Simulation summary

Hf2ZrN2 (space group R3m) by HSE12s -> calculated band gap 0.00 eV
GdPdBi, (110)-oriented slab, roughly 12 angstroms thick by HSE06 -> calculated band gap 0.00 eV